| Crystal | System | Method | Remark | Result |
|---|---|---|---|---|
| α-Ga2O3 (R-3c) with Hf on 1.56% of the Ga sites (6.5×10²⁰ cm⁻³) | periodic array of neutral dopants, at the undoped r2SCAN lattice, no spin-orbit coupling | DFT (r2SCAN) | not checked against measurements | free-electron count per dopant 1 |
| Br-doped In2O3 (Ia-3, 4.8×10²⁰ cm⁻³, 1.04% of O sites substituted) | periodic array of neutral dopants, at the undoped r2SCAN lattice, no spin-orbit coupling | LAK on r²SCAN geometries | not checked against measurements | free-electron count per dopant 1 |
| Zn2SnO4 (P4122) doped to 3.1×10²¹ cm⁻³ with Ce on the Zn sublattice (12.5% of sites) | periodic array of neutral dopants, site beside 4 O, at the undoped r2SCAN lattice, no spin-orbit coupling | HSE06 on r²SCAN geometries | not checked against measurements; one dopant per cell can't show mixed charge states | free-electron count per dopant 1 |
| AlP (space group F-43m) doped with 7.6×10²⁰ cm⁻³ Sn occupying 3.12% of the Al sublattice | periodic array of neutral dopants, at the undoped r2SCAN lattice, no spin-orbit coupling | HSE06 on r²SCAN geometries | not checked against measurements | free-electron count per dopant 1; theoretical host bandgap before doping 2.285 eV |